Formula  Symmetry  System  Theory  Maximum host-atom displacement [Å]
HfSnSi₂O₈  Cmmm, No. 65  neutral H interstitial, 48-atom cell  PBEsol  0.242
TaSn₂S₄Se₂  P-3m1, No. 164  neutral native Sn interstitial, 36-atom cell  r²SCAN+D3(BJ)  0.619
Ca₃Bi₂Sb  P-31m, No. 162  neutral native Sb interstitial, 36-atom cell  r²SCAN  0.469
Au4In10Bi  P-1  neutral B interstitial, 30-atom cell  r²SCAN  1.153
Ge₇Si₅  Pm, No. 6  neutral native Si interstitial, 24-atom cell  r²SCAN  1.133
Al2Ti2GeO9  C2/m  neutral O interstitial, 56-atom cell  HSE06  0.446
Ba₅InAl₅  P-6m2, No. 187  neutral H interstitial, 33-atom cell  r²SCAN  0.164
CaGeO₃  C2/c, No. 15  neutral native Ca interstitial, 40-atom cell  HSE06  1.631
GeSb2Se4  R3m  neutral Se interstitial, 28-atom cell  rev-vdW-DF2  1.186
Co₂PtTe₄  Fd-3m, No. 227  neutral native Te interstitial, 28-atom cell  r²SCAN  1.555
Nb₂MoRu  Fm-3m, No. 225  neutral N interstitial, 32-atom cell  r²SCAN  0.357
CaPt₃P  I4mm, No. 107  neutral native P interstitial, 25-atom cell  r²SCAN  0.913
Y₂PdAu₃Ga₄  P-4m2, No. 115  neutral native Pd interstitial, 30-atom cell  r²SCAN  0.454
ZrMn₂B₂  I4/mmm, No. 139  neutral native B interstitial, 25-atom cell  r²SCAN  0.144
Ag3GeS4  I-42m  neutral He interstitial, 32-atom cell  r²SCAN  0.153
Rb₂TeN₂  C2/c, No. 15  neutral Rb vacancy defect, 30-atom cell  r²SCAN  0.284
Hf4ZrSSe9  P3m1  neutral H interstitial, 45-atom cell  r²SCAN+D3(BJ)  0.134
LaScGa₂  Fm-3m, No. 225  neutral H interstitial, 32-atom cell  r²SCAN  0.208
Ca₃InN₃  Cmcm, No. 63  neutral native N interstitial, 28-atom cell  r²SCAN  0.358
ordered In₂.₅Ga₀.₅S₄  I-4, No. 82  neutral H interstitial, 28-atom cell  r²SCAN  0.722
B-Ta₂O₅  -  neutral H interstitial, 28-atom cell  r²SCAN  0.206
Ti₃Fe  Cmcm, No. 63  neutral Ti vacancy defect (14-fold site), 24-atom cell  r²SCAN  0.171
Ba₂MgPd₄Sb₃  P-4m2, No. 115  neutral C interstitial, 30-atom cell  r²SCAN  0.381
Y₆CoI₁₀  P-1, No. 2  neutral Li interstitial, 34-atom cell  r²SCAN  0.121
Mo₂SnSe₆  Cm, No. 8  neutral native Mo interstitial, 27-atom cell  r²SCAN+rVV10  0.779
HfTe₂  P6₃mc, No. 186  neutral native Te interstitial, 24-atom cell  r²SCAN+D3(BJ)  0.343
BaZnIn₆  P4/mmm, No. 123  neutral native Ba interstitial, 32-atom cell  r²SCAN  0.214
Ba₂La₄Sb₃O₂  I4/mmm, No. 139  neutral B interstitial, 33-atom cell  r²SCAN  0.083
Ta2AlC MAX phase  P63/mmc  neutral B interstitial, 32-atom cell  PBEsol  0.259
KLaGeS₄  P2₁, No. 4  neutral native S interstitial, 28-atom cell  r²SCAN  0.771
SrAs  Immm, No. 71  neutral native As interstitial, 32-atom cell  r²SCAN  0.122
tetragonal PdO  P42/mmc  neutral Li interstitial, 32-atom cell  r²SCAN  0.138